DFT-r2SCAN predicts that TiPd3Au4 [Immm, #71] has an elastic modulus c11 of 220 GPa, an elastic modulus c12 of 158 GPa, an elastic modulus c13 of 147 GPa, an elastic modulus c22 of 217 GPa, an elastic modulus c23 of 129 GPa and an elastic modulus c33 of 209 GPa.
r²SCAN+rVV10 gives As2Se3 [Pnma] an elastic modulus c11 of 25.7 GPa, an elastic modulus c12 of 14.5 GPa, an elastic modulus c13 of 17.3 GPa, an elastic modulus c22 of 99.7 GPa, an elastic modulus c23 of 18.7 GPa and an elastic modulus c33 of 26.1 GPa.